* A-La2O3, (Zr_{La}–H_{i}) defect complex, charge +2, C1 symmetry, atom: the defect's H, with 1 O, 1 Zr and 2 La as neighbours: r2SCAN meta-GGA (remark: the structure may be metastable in r2SCAN; further local modes may be missing) d(H···O) to the closest acceptor that O–H points towards 1.68 Å, donor–acceptor distance d(O···O) for the closest acceptor faced by O–H 2.65 Å, donor–hydrogen–acceptor angle for O–H and the nearest acceptor it faces (O) 167 degrees